DFT results

| Compound | Space group | Case | Theory | Remark | Electron affinity (EA) [eV] |
|---|---|---|---|---|---|
| Cs4HgP2 | R-3m, No. 166 | (11-20) surface, 6.1-Å-thick slab | GGA-PBEsol | - | 1.13 |
| ordered Ga0.75Al0.25N | R3m, No. 160 | (11-20) surface, 7.9-Å-thick slab | HSE06 hybrid DFT | - | 3.40 |
| NaLi2AsO4 | Pmn21 | (010) surface, 10.4 Å film | r2SCAN meta-GGA | - | 1.69 |
| MgZn2P2 | P-3m1, No. 164 | (11-20) surface, 7.8-Å-thick slab | WC | - | 3.78 |
| magnesium orthogermanate (Mg2GeO4) | Fddd, No. 70 | (001) surface, 8.1-Å-thick slab | GGA-PBEsol | - | 3.84 |
| InGaP2 | R-3m | (11-20) surface, 4.0 Å film | GGA-PBEsol | - | 4.34 |
| SrThBr6 | Pmma, No. 51 | 2D sheet, number of layers: 1 | HSE06+D3(BJ) | - | 3.60 |
| ordered W0.5Mo0.5SeTe | - | 2D sheet | TM | - | 3.78 |
| AsP | C2/m | sheet, 3 layers | vdW-DF | - | 4.19 |
| Ag2HgGeSe4 | I-42m | (100) surface, 8.8 Å film | optPBE-vdW | - | 5.21 |
| CdZn2S2Se | P63mc, No. 186 | (10-10) surface, 10.3-Å-thick slab | r2SCAN meta-GGA | - | 3.91 |
| MoSeTe | P63mc, No. 186 | 2D sheet, number of layers: 1 | DFT-LDA | doubtful | 3.75 |
| Li2CdSiS4 | I-4, No. 82 | (100) surface, 14.0-Å-thick slab | DFT-LDA | - | 3.37 |
| ordered Cd0.25Hg0.75Se0.5Te0.5 | R3m, No. 160 | (11-20) surface, 8.9-Å-thick slab | HSE12 | - | 4.10 |
| Hf3TiS8 | R-3m | sheet, 1 layer | DFT-LDA | - | 5.74 |
| AlSiCN | P3m1 | (11-20) surface, 9.3 Å film | HSE06 hybrid DFT | - | 2.66 |
| Sr2YSbO6 | P21/c, No. 14 | (010) surface, 11.7-Å-thick slab | r2SCAN meta-GGA | - | 3.06 |
| BiSbTe3 | R3m | sheet, 2 layers | r2SCAN+D3(BJ) | doubtful | 4.28 |
| silver antimony sulfide (AgSbS2) | Pnma, No. 62 | (100) surface, 12.4-Å-thick slab | HSE06 hybrid DFT | - | 4.77 |
| SrAu2SiSe4 | I222 | (010) surface, 15.4 Å film | r2SCAN meta-GGA | - | 3.85 |
| ScAgSe2 | P212121, No. 19 | (100) surface, 4.0-Å-thick slab | r2SCAN+D3(BJ) | - | 3.94 |
| SrCa5S6 | C2/m | (010) surface, 6.0 Å film | r2SCAN+D3(BJ)-ATM | - | 2.47 |
| InSiTe3 | P-31m, No. 162 | 2D sheet, 3 layers thick | HSE06+D3 | - | 4.41 |
| MgY2F8 | C2/m, No. 12 | (110) surface, 11.0-Å-thick slab | r2SCAN+D3(BJ)+SOC | - | 1.14 |
| YCuS2 | Pnma, No. 62 | (100) surface, 19.9-Å-thick slab | GGA-PBEsol | - | 3.93 |
| ordered Cd0.6Hg0.4S0.2Te0.8 | P1, No. 1 | (010) surface, 6.7-Å-thick slab | HSE06 hybrid DFT | - | 3.73 |
| distorted perovskite strontium hafnium sulfide | - | (100) surface, 7.0-Å-thick slab | vdW-DF3-opt1 | - | 4.09 |
| Ga3B2NP4 | R3m | (11-20) surface, 6.9 Å film | HISS+SOC | - | 4.05 |
| BaBe2N2 | I4/mcm, No. 140 | (101) surface, 4.7-Å-thick slab | GGA-PBEsol | - | 1.18 |
| scandium thiophosphate (ScPS4) | - | neutral S vacancy defect (site 4 of 4) in a sheet, supercell size: 36 atoms | DFT-LDA | doubtful | 4.85 |
| Zr2TiS6 | C2/m, No. 12 | 2D sheet, number of layers: 1 | HSE06+D3 | - | 5.30 |
| HfSeTe | F-43m, No. 216 | (110) surface, 11.0-Å-thick slab | HISS | - | 4.99 |